DFT results

Nb4ZnC2Sb [P-6m2, no. 187] was studied in r²SCAN, where its width of the hyperbolic frequency range equals 0.00 eV and its mean imaginary part of the interband dielectric function from 800 to 2500 nm equals 42.
AgCrO4 [P2_1/c, no. 14] was studied in r2SCAN+rVV10, where its net magnetic moment μ equals 0.00 μB per atom.
K2CdZr(C2O4)4·8H2O [I-4, no. 82] was studied in r2SCAN+rVV10, where its distance to the convex hull equals 36 meV/atom, its cohesion energy equals 4.78 eV/atom and its ρ_calc equals 2.38 g/cm^3.
CdAsP [I2_12_12_1, no. 24] was studied in r²SCAN, where its theoretical E_g^dir equals 1.43 eV.
Ag3Sc(AsO4)2 [C2/m, no. 12] was studied in r²SCAN, where its bulk modulus K equals 99 GPa.
Ta3Mo2Ir [Cmmm] was studied in r²SCAN, where its mean atoms-in-molecules (AIM) charge on Ta equals 0.93 e, its mean atoms-in-molecules (AIM) charge on Mo equals -0.50 e and its mean atoms-in-molecules (AIM) charge on Ir equals -1.79 e.
Sr2Pt4SnGe3 [P-4m2] was studied in r²SCAN, where its average Bader volume per Sr atom equals 17.9 Å3, its average Bader volume per Pt atom equals 24.8 Å3, its average Bader volume per Sn atom equals 19.5 Å3 and its average Bader volume per Ge atom equals 16.9 Å3.
Within r²SCAN, SrLa2TeO7 [P2_1/c, no. 14] is found to have a VB1–VB2 splitting of 0.00 eV.
Within r2SCAN+rVV10, AgCuCdSiTe4 [I-4, no. 82] is found to have a V_zz(Cd) of 5.15 ×10²¹ V/m², a Cd quadrupolar asymmetry parameter η_Q of 0.00, a V_zz(Si) of 0.04 ×10²¹ V/m², a Si quadrupolar asymmetry parameter η_Q of 0.00, a V_zz(Te) of 39.7 ×10²¹ V/m² and a Te quadrupolar asymmetry parameter η_Q of 0.39.
Within r²SCAN, Hf2PdAl8 [P4/mmm, no. 123] is found to have a N(E_F) with SOC of 0.35 per eV per atom.
YCu8Ag3 [R3m, no. 160] was studied in r²SCAN, where its ε″ (interband, 0.5 eV) equals 117, its ε″ (interband, 0.75 eV) equals 91, its ε″ (interband, 1 eV) equals 46, its ε″ (interband, 1.25 eV) equals 29, its ε″ (interband, 1.5 eV) equals 21 and its ε″ (interband, 2 eV) equals 12.
LiSm2MnS5 [Cmc2_1, no. 36] was studied in r²SCAN, where its enthalpy of formation equals -1.85 eV/atom.
Within r²SCAN, Y5AgZn4 [P4/mmm] is found to have a reflectance at a wavelength of 450 nm of 46 %, a reflectance at a wavelength of 550 nm of 48 %, a reflectance at a wavelength of 633 nm of 48 % and a reflectance at a wavelength of 650 nm of 49 %.
Within r²SCAN, TmZn3 [Pnma, no. 62] is found to have an ε_1 at 633 nm of -3.7 and an imaginary permittivity ε″ at 633 nm of 20.
Within r2SCAN+rVV10, CaIn2Sb [P4/mmm] is found to have a 5p orbital population per Sb atom (occupied states) of 3.7 and a Sb 5p-band center vs. E_F (occupied states) of -2.71 eV.
ScRuAs [P-62m] was studied in r²SCAN, where its enthalpy of formation equals -1.06 eV/atom.
Experiment gives LiB (P63/mmc) a bulk modulus of 48 GPa. LiB [P63/mmc] was studied in r²SCAN, where its bulk modulus K equals 72 GPa.
NaCaMn2(HPO4)2(PO4) [C2/c, no. 15] was studied in r2SCAN+U, where its average electron effective mass equals 0.50 mₑ.
La2PtAl6 [P-3m1, no. 164] was studied in r²SCAN, where its ε″ (interband, 3 eV) equals 16 and its ε″ (interband, 5 eV) equals 7.9.
Within r²SCAN, Sr4Cu3Zn [Pmm2, no. 25] is found to have a Sr 4d partial density of states at the Fermi level per eV per Sr atom of 0.69, a Cu 3d partial density of states at the Fermi level per eV per Cu atom of 0.058 and a Zn 3d partial density of states at the Fermi level per eV per Zn atom of 0.007.
Within r²SCAN, Ag4Zn4In [I4/mmm, no. 139] is found to have an unscreened plasma energy of the conduction electrons of 8.57 eV, a minimum Drude plasma frequency over polarization directions of 8.29 eV, a lowest plasmon excitation energy of 9.87 eV, a localised surface plasmon Q factor (−ε_1/ε_2) for 633 nm light of 1.5, a solar absorptance of an opaque sample of 18 % and a VLT (10 nm film) of 23 %.
CoPd4Pt [C2/m] was studied in r²SCAN, where its unscreened plasma frequency equals 5.30 eV, its v_F,rms equals 4.31 ×10⁵ m/s, its resistivity–mean free path product (ρλ) equals 9.31 ×10⁻¹⁶ Ω m², its ω_p,min equals 4.83 eV, its maximum plasma frequency equals 5.57 eV and its ρλ along the most favorable axis equals 8.77 ×10⁻¹⁶ Ω m².
CrFe2PtN [P4/mmm, no. 123] was studied in r²SCAN, where its Cr local moment equals -2.34 μB, its Fe local moment equals 2.76 μB, its Pt local moment equals 0.26 μB and its N local moment equals 0.06 μB.
Within r²SCAN, AgCu2TeS [P2_1/m, no. 11] is found to have an ε″ (interband, 3 eV) of 5.0 and an ε″ (interband, 5 eV) of 7.9.